* AlN(0001), with NH2 on three in four of the top Al atoms and NH3 on the rest, surface N atom (bonded to 2 H and Al, and to Al of the adsorbate; donating an H bond to N; level with the adsorbate-free surface's top heavy atom; one of 3 alike) beside intact adsorbed AlCl3, coverage 1.00 per nm²: PBEsol ΔSCF on r2SCAN+rVV10 geometries (remark: its lab check passed, but had no case like this; the slab has an unscreened polarization field; the slab's own field lowers the top's lines by roughly 0.55 eV against the substrate's) N 1s core ionization energy (relative to the vacuum level of the surface with no adsorbate, calibrated using one experimental peak) 401.95 eV, N 1s relative binding energy (substrate line set to zero) 1.11 eV
* pristine Mo(110), N atom (bonded to 3 H, and to Mo of the surface) of intact adsorbed NH3, areal coverage of 0.89 per square nanometer: r2SCAN ΔSCF on r2SCAN+rVV10 geometries E<sub>B</sub>(N 1s) (E<sub>F</sub> = 0, calibrated to one experimental line) 400.13 eV
* amorphous HfO<sub>2</sub> with a surface OH density of 6.7 nm⁻², N atom (bonded to 2 C and Si) of intact adsorbed SiH3(NiPr2), areal coverage of 0.84 per square nanometer: HSE06 ΔSCF on r2SCAN+rVV10 geometries (remark: its lab check passed, but had no case like this; one small patch, and a learned potential made the glass) N 1s core ionization energy (relative to the vacuum level of the surface with no adsorbate, calibrated using one experimental peak) 403.04 eV
* amorphous Si3N4 with 4.3 F and 4.3 NH per nm², surface N atom (bonded to H and 2 Si; 1.8 Å below the surface's top heavy atom; one of 5 alike): r2SCAN ΔSCF on r2SCAN+rVV10 geometries (remark: its lab check passed, but had no case like this; one small patch, and a learned potential made the glass; the surface is metastable, as it has a lower form) E<sub>B</sub>(N 1s) (E<sub>vac</sub> = 0, calibrated to one experimental line) 403.38 eV, N 1s relative binding energy (substrate line set to zero) 0.56 eV, initial-state part of BE(N 1s) − BE(substrate N 1s) 0.12 eV, final-state contribution to the N 1s core-level shift relative to the substrate peak 0.44 eV
* bare Ru(0001), N atom (in C6H18N3Ti; bonded to 2 C and Ti, and to Ru of the surface; one of 2 alike) of the adsorbed product of the step Ti(NMe2)4 → Ti(NMe2)3* + NMe2*, coverage 0.99 per nm²: RPBE ΔSCF on r2SCAN+rVV10 geometries (remark: its lab check passed, but had no case like this; the product may have lower forms) E<sub>B</sub>(N 1s) (E<sub>F</sub> = 0, calibrated to one experimental line) 398.50 eV
* α-cristobalite SiO<sub>2</sub>(101) surface with 4.9 single silanol groups per nm², N atom (in C9H23HfN2O; bonded to 2 C and Hf; one of 2 alike) of the adsorbed product of the step O-Hf(NEtMe)3* + iPrOH → O-Hf(NEtMe)2(OiPr)* + HNEtMe (earlier: Hf(NEtMe)4 binds at O-H and loses NEtMe as HNEtMe), areal coverage of 0.61 per square nanometer: r2SCAN ΔSCF on r2SCAN+rVV10 geometries (remark: its lab check passed, but had no case like this; the product may have lower forms) N 1s core ionization energy (relative to the vacuum level of the surface with no adsorbate, calibrated using one experimental peak) 402.64 eV
* bare RuAl(110), N atom (bonded to 2 C and Zr, and to Al of the surface) of intact adsorbed ZrCp(NMe2)3, coverage 1.00 per nm²: r2SCAN ΔSCF on r2SCAN+rVV10 geometries (remark: its lab check passed, but had no case like this) E<sub>B</sub>(N 1s) (E<sub>F</sub> = 0, calibrated to one experimental line) 398.42 eV
* amorphous HfO<sub>2</sub> sandwiched between TiN(111) electrodes with 5.2 additional O atoms/nm², N atom (bonded to 6 Ti at 2.03 to 2.14 Å; 1.1 Å into the electrode from the electrode's outer plane) in a stack: LAK ΔSCF on r2SCAN geometries (remark: atoms' shifts narrowly missed their lab check; one small model of the interface; the stack has a lower, rebuilt form) E<sub>B</sub>(N 1s) relative to E<sub>F</sub>, calibrated to one measured peak 397.64 eV, ΔE<sub>B</sub>(N 1s) relative to the mean line inside the electrode 0.65 eV
* clean Si-Co-Si trilayer-terminated CoSi<sub>2</sub>(111), N atom (bonded to 2 H and N, and to Si of the surface) of intact adsorbed N2H4, areal coverage of 0.91 per square nanometer: PBEsol ΔSCF on r2SCAN+rVV10 geometries (remark: its lab check passed, but had no case like this) E<sub>B</sub>(N 1s) (E<sub>F</sub> = 0, calibrated to one experimental line) 401.45 eV
* pristine Ir(111), N atom (in C4H10NSi; bonded to 2 C and Si) of reacted SiH3(NEt2) (split into C4H10NSi (on Ir) and 3 × H (on Ir)), areal coverage of 0.98 per square nanometer: r2SCAN ΔSCF on r2SCAN+rVV10 geometries (remark: its lab check passed, but had no case like this; other products may be lower) E<sub>B</sub>(N 1s) (E<sub>F</sub> = 0, calibrated to one experimental line) 398.16 eV
* pristine Cu(111), N atom (in NO; bonded to O, and to 3 Cu of the surface) of reacted FNO (split into F (on Cu) and NO (on Cu)), areal coverage of 1.14 per square nanometer: RPBE ΔSCF on r2SCAN+rVV10 geometries (remark: its lab check passed, but had no case like this; other products may be lower) E<sub>B</sub>(N 1s) (E<sub>F</sub> = 0, calibrated to one experimental line) 399.33 eV
* (2×1)-reconstructed Si(100) surface with one Si–OH and one Si–H per dimer, all Si–OH on the same side of the row, N atom (in C6H16HfN2; bonded to 2 C and Hf; one of 2 alike) of the adsorbed product of the step O-H* + O-Hf(NEtMe)3* → (O)2Hf(NEtMe)2* + HNEtMe (earlier: Hf(NEtMe)4 binds at O-H and loses NEtMe as HNEtMe), areal coverage of 0.85 per square nanometer: r2SCAN ΔSCF on r2SCAN+rVV10 geometries (remark: its lab check passed, but had no case like this; the product may have lower forms) N 1s core ionization energy (relative to the vacuum level of the surface with no adsorbate, calibrated using one experimental peak) 402.30 eV
* pristine Rh(111), N atom (bonded to O, and to 3 Rh of the surface) of intact adsorbed NO, areal coverage of 1.01 per square nanometer: r2SCAN ΔSCF on r2SCAN+rVV10 geometries E<sub>B</sub>(N 1s) (E<sub>F</sub> = 0, calibrated to one experimental line) 400.30 eV
* OH-terminated m-ZrO<sub>2</sub>(-111) (4.5 bridging OH nm⁻²), N atom (in C9H24N3Zr; bonded to 2 C and Zr, and to Zr of the surface; one of 2 alike) of the adsorbed product of the step O-H* + Zr(NEtMe)4 → O-Zr(NEtMe)3* + HNEtMe, areal coverage of 0.75 per square nanometer: PBEsol ΔSCF on r2SCAN+rVV10 geometries (remark: its lab check passed, but had no case like this; the product may have lower forms) N 1s core ionization energy (relative to the vacuum level of the surface with no adsorbate, calibrated using one experimental peak) 402.64 eV
* NH<sub>2</sub>-terminated GaN(0001) with NH<sub>3</sub> replacing NH<sub>2</sub> on one in four of the top Ga atoms, surface N atom (bonded to 2 H and Ga; accepting 2 H bonds from N, donating 2 H bonds to N; level with the surface's top heavy atom; one of 9 alike): PBEsol ΔSCF on r2SCAN+rVV10 geometries (remark: its lab check passed, but had no case like this; the slab has an unscreened polarization field) E<sub>B</sub>(N 1s) (E<sub>vac</sub> = 0, calibrated to one experimental line) 401.92 eV
* clean, distorted cubic TaN(100) surface, surface N atom (bonded to 5 Ta; 0.6 Å below the surface's top heavy atom; one of 12 alike): PBEsol ΔSCF on r2SCAN+rVV10 geometries (remark: its lab check passed, but had no case like this; the thin slab distorts; the surface is metastable, as it has a lower form; the slab is probably too thin, so it may be 0.4 eV off) E<sub>B</sub>(N 1s) (E<sub>F</sub> = 0, calibrated to one experimental line) 397.58 eV, N 1s relative binding energy (substrate line set to zero) -1.05 eV
* hydroxylated anatase TiO<sub>2</sub>(001) slab with 4.7 terminally bound OH per nm² of surface, N atom (in C6H18N3Ti; bonded to 2 C and Ti; one of 3 alike) of the adsorbed product of the step O-H* + Ti(NMe2)4 → O-Ti(NMe2)3* + HNMe2, areal coverage of 0.78 per square nanometer: HSE06 ΔSCF on r2SCAN+rVV10 geometries (remark: its lab check passed, but had no case like this; the real surface's full reconstruction is left out; the product may have lower forms) N 1s core ionization energy (relative to the vacuum level of the surface with no adsorbate, calibrated using one experimental peak) 403.12 eV
* amorphous Al<sub>2</sub>O<sub>3</sub> with a surface fluorine density of 7.2 nm⁻², N atom (bonded to 2 H and N) of intact adsorbed N2H4, areal coverage of 0.90 per square nanometer: r2SCAN ΔSCF on r2SCAN+rVV10 geometries (remark: its lab check passed, but had no case like this; one small patch, and a learned potential made the glass; the surface is metastable, as it has a lower form) N 1s core ionization energy (relative to the vacuum level of the surface with no adsorbate, calibrated using one experimental peak) 407.22 eV
* gaseous tris(dimethylamido)aluminium (Al(NMe2)3), N atom (bonded to 2 C and Al; one of 3 alike), isolated gas-phase molecule: r2SCAN ΔSCF on r2SCAN+rVV10 geometries (remark: its lab check passed, but lacked some of these elements) E<sub>B</sub>(N 1s) (E<sub>vac</sub> = 0, calibrated to one experimental line) 403.43 eV, N 1s BE shift from N with 3 bonded H neighbors in NH<sub>3</sub> vapor -2.09 eV, initial-state N 1s chemical shift referenced to N bonded to 3 H atoms in the free NH<sub>3</sub> molecule -0.27 eV, N 1s BE shift due to final-state effects, referenced to N with 3 bonded H neighbors in NH<sub>3</sub> vapor -1.82 eV
* bare amorphous InGaZnO4, N atom (bonded to 2 C and Si) of intact adsorbed SiH(NMe2)3, coverage 0.86 per nm²: r2SCAN ΔSCF on r2SCAN+rVV10 geometries (remark: its lab check passed, but had no case like this; one small patch, and a learned potential made the glass; at best metastable, as a reacted form is lower; a bond of the surface opens) N 1s core ionization energy (relative to the vacuum level of the surface with no adsorbate, calibrated using one experimental peak) 404.13 eV
* bare TiN(100), surface N atom (bonded to 5 Ti, and to Si of the adsorbate; 0.2 Å above the adsorbate-free surface's top heavy atom) beside reacted SiMe3Cl (split into C3H9Si (on N and Ti) and Cl (on Ti)), coverage 0.86 per nm²: PBEsol ΔSCF on r2SCAN+rVV10 geometries (remark: its lab check passed, but had no case like this; other products may be lower) E<sub>B</sub>(N 1s) (E<sub>F</sub> = 0, calibrated to one experimental line) 397.72 eV, N 1s relative binding energy (substrate line set to zero) 0.28 eV